DFT results

compound, space group, system, experimental value, theory, result
VZrP (001), Pnma, 3.9 Å thin film, -, DFT (PBEsol), specific surface energy 2.5 J/m^2
marcasite-type RuSb2, Pnnm, "neutral H at an interstitial site (H(i)), 24 atoms per supercell", -, DFT (PBE), maximum atomic displacement in the host lattice 0.112 Å
Co, Fm-3m, "(111) surface, 8.0 Å film", Co (Fm-3m): mean surface energy = 1.95 J/m² (solid at melting point), PET-OMat-S (machine-learned potential), specific surface energy 2.1 J/m^2
MoZnBa2O6 (110), Fm-3m, 8.7 Å thin film, -, DFT (PBE), specific surface energy 0.7 J/m^2